Simulation summary

SrV10O15 (space group Cmce) | r²SCAN+U | crystal density 5.00 g/cm^3 | energy relative to the most stable decomposition products -17 meV per atom
orthorhombic Sr₂Ca₂GeTe₂ (space group Fdd2, no. 43) | r²SCAN+rVV10 | G 21 GPa | tensile modulus 52 GPa
trigonal Zr₂C (space group P3̄m1, no. 164) | r²SCAN+rVV10 | V/N 17.2 Å³/atom
rhombohedral Sc₄Ti₃WN₈ (space group R3̄m, no. 166), (011̄2) surface, sites: 2 | RPA, on RPBE's structures | RPA adsorption energy of CO -1.08 eV